crystal & space group & functional & result & measured \\
\hline
cadmium zinc sulfide (Cd$_{2}$ZnS$_{3}$) & Imm2 & DFT (LDA) & shear modulus (Hill average) 23.13 GPa; Young's modulus (Hill average) 62.56 GPa; Poisson's ratio (Hill average) 0.352; longitudinal speed of sound in a polycrystal 4.605 km/s; transverse speed of sound in a polycrystal 2.198 km/s & - \\
cubic CdSe & F-43m & SevenNet-0 (machine-learned potential) & shear modulus (Hill average) 12.88 GPa; Young's modulus (Hill average) 35.28 GPa; elastic constant C11 55.58 GPa; elastic constant C12 39.68 GPa; elastic constant C44 17.81 GPa; Poisson's ratio (Hill average) 0.369 & CdSe (F-43m): Young's modulus = 53 GPa (film, on GaSb (211)B substrate, nanoindentation); CdSe (P63mc): shear modulus = 15.3 GPa, Poisson's ratio = 0.37 \\
indium gallium sulfide (InGaS$_{2}$) & R3m & MACE-MPA-0+D3(BJ) (machine-learned potential) & shear modulus (Hill average) 23.20 GPa; Young's modulus (Hill average) 57.24 GPa; elastic constant C11 82.83 GPa; elastic constant C12 28.06 GPa; elastic constant C13 7.88 GPa; elastic constant C33 73.17 GPa & - \\
lanthanum gallium aluminum oxide (La$_{2}$GaAlO$_{6}$) & P4/mmm & PET-OMat-S (machine-learned potential) & shear modulus (Hill average) 109.8 GPa; Young's modulus (Hill average) 274.5 GPa; elastic constant C11 312.1 GPa; elastic constant C12 119.3 GPa; elastic constant C13 118.7 GPa; elastic constant C33 309.4 GPa & - \\